Pb3SnMgSe5 (space group Cm, No. 8)
functional: r²SCAN
formation energy per atom: -0.76 eV per atom

InAgMgSe2S (space group Cm, No. 8)
functional: SCAN
remark: doubtful: it includes the strain energy of another functional's geometry
formation energy per atom: -0.81 eV per atom

PtZrSi (space group P-62m, No. 189)
functional: PET-MAD-S 1.6+D3(BJ) (machine-learned potential)
formation energy per atom: -1.19 eV per atom

Ni2CoSr (space group R-3m, No. 166)
functional: r²SCAN
formation energy per atom: 0.00 eV per atom

MnFe2F8 (space group I-42m)
functional: GGA-PBEsol
remark: not the ground state
formation energy per atom: -2.09 eV per atom

potassium pentafluoromanganate(III) (space group P4/mmm, No. 123)
functional: GGA-PBEsol
remark: not the ground state
formation energy per atom: -2.67 eV per atom

NaAsS2 (space group C2/c, No. 15)
functional: r2SCAN+rVV10
remark: doubtful: it includes the strain energy of another functional's geometry
formation energy per atom: -0.75 eV per atom

Ni5Co3 (space group Cmmm, No. 65)
functional: r²SCAN
formation energy per atom: -0.01 eV per atom

Ga6InAlTe6S2 (space group Cm, No. 8)
functional: optPBE-vdW
remark: doubtful: it includes the strain energy of another functional's geometry
formation energy per atom: -0.45 eV per atom

Mg4Pb4TeS3Se4 (space group P1)
functional: SevenNet-l3i5 (machine-learned potential)
formation energy per atom: -0.84 eV per atom

lutetium niobate (space group C2/m, No. 12)
functional: GGA-PBEsol
formation energy per atom: -3.13 eV per atom

Ag2NaCl3 (space group I4/mmm, No. 139)
functional: r2SCAN+D4
formation energy per atom: -1.15 eV per atom

Ni3CoSc4 (space group P4/mmm, No. 123)
functional: r²SCAN
remark: doubtful
formation energy per atom: -0.45 eV per atom

Sc2TeSe (space group R3m, No. 160)
functional: HSE
formation energy per atom: -1.56 eV per atom

MgBa2F6 (space group I4/mmm, No. 139)
functional: HSE
formation energy per atom: -3.90 eV per atom

AlNi2TaGe2 (space group I4mm, No. 107)
functional: BEEF-vdW
formation energy per atom: -0.17 eV per atom

Mg4BiSbP2O12 (space group Amm2)
functional: GGA-PBEsol
formation energy per atom: -2.41 eV per atom

Au8ScHf5 (space group Amm2, No. 38)
functional: PET-OMAD-S (machine-learned potential)
formation energy per atom: -0.60 eV per atom

ScIrSn (space group P-62m)
functional: BEEF-vdW
remark: doubtful: it includes the strain energy of another functional's geometry
formation energy per atom: -0.76 eV per atom

AuGa5Te8 (space group P-42m)
functional: GGA-PBEsol
formation energy per atom: -0.25 eV per atom

HfPt2Se3Te3 (space group Cm)
functional: optB88-vdW
remark: doubtful: it includes the strain energy of another functional's geometry
formation energy per atom: -0.58 eV per atom

Pd6Y2Sb3 (space group P-62m, No. 189)
functional: optB86b-vdW
remark: doubtful: it includes the strain energy of another functional's geometry
formation energy per atom: -0.64 eV per atom

Cd3PbSe2Te2 (space group Amm2, No. 38)
functional: SCAN
remark: doubtful: it includes the strain energy of another functional's geometry
formation energy per atom: -0.49 eV per atom

Bi5Sb3S12 (space group Pm, No. 6)
functional: r2SCAN+D3(BJ)
formation energy per atom: -0.45 eV per atom